With r2SCAN, we obtain for V4NiGa3 [#115] a calculated band gap of 0.00 eV. With r2SCAN, we obtain for monazite-type CaSeO4 a calculated band gap of 4.54 eV.